First-principles data

With PBE+D3(BJ), we obtain for an atomically thin sheet of ordered W₀.₅Mo₀.₅Se₂ in #12 (2-layer stack) an average nearest-neighbor distance ⟨dNN⟩ of 2.533 angstrom, an out-of-plane distance between the outermost atoms of 9.760 angstrom and a mean interlayer d-spacing of 6.397 angstrom.

With DFT-LDA, we obtain for Nb₂O₃Se in #156 (at a (0001) biaxial strain of -3%, indices referred to the ordered structure's axes) (remark: doubtful) a mean density of states in a window of roughly ±0.4 eV centred on EF of 0.773 states/eV per atom.

With HSE06 hybrid DFT, we obtain for an atomically thin sheet of BiSb₃Se₄Te₂ an ionization potential of 5.84 eV.

Calculations on a (010) slab of titanium orthosilicate in #31 (9.0 Å slab) with r2SCAN meta-GGA yield a computed electronic band gap of 3.30 eV.

Calculations on Na2H6SnO6 in R-3 with PBE+D3(BJ) yield a lattice parameter along the a axis of 5.963 angstrom, a c lattice constant of 14.01 angstrom, a D_calc of 3.081 g/cm3, an average nearest-neighbor distance ⟨dNN⟩ of 1.246 angstrom and a mean interlayer d-spacing of 4.669 angstrom. Experimentally, Na2H6SnO6 (R-3) has a = 5.96, c = 14.2 Å (Na2Sn(OH)6 type) and a density of 3.03 g/cm³ (given as specific gravity).

Calculations on an atomically thin sheet of In₂SbBi in #99 (1L) with PBE+D3(BJ) yield a cleaving energy of 0.85 J m-2.

Calculations on H4MnO2BrCl in Cm with DFT (PBE) yield a heat of formation of -1.00 eV per atom.

With PBE0@PBE, we obtain for a (010) slab of ordered AlP₀.₂₅As₀.₇₅ in #8 (9.9 Å slab) an electron affinity (EA) of 3.27 eV.

With DFT (PBEsol), we obtain for ordered Ta₀.₅Nb₀.₅As₀.₅P₀.₅ in #44 a lattice parameter along the a axis of 3.359 angstrom, a unit cell dimension b of 3.389 angstrom and a c lattice constant of 11.46 angstrom.

With DFT (PBE), we obtain for the (010) surface of MnP-type MoAs in Pnma (10.1 Å film) an E_surf of 1.55 J m-2.

With DFT-LDA, we obtain for a neutral O-site vacancy (next to 2 Mg and 2 Zn) in ordered Mg₀.₅Zn₀.₅O in #46 (32-atom supercell, elemental reference states) (remark: doubtful: it includes the strain energy of another functional's geometry) a ΔEf of 5.12 eV.

With PBE+D3(BJ), we obtain for an atomically thin sheet of Sn₃ZnO₄ in #25 (2-layer stack) a cleaving energy of 0.45 J m-2.